Calculated properties

Ni2SiGe (Pmc21, No. 26), (0 1 0)-oriented surface, 5.6 Å thick | PBE (remark: doubtful: it includes the strain energy of another functional's geometry) | surface energy: 2.06 J/m2
Ag (Fm-3m), (111) surface, 11.7 Å film | MEAM (force field) | surface energy: 0.83 J/m2 [experiment: Ag (Fm-3m): mean surface energy 1.1 J/m²]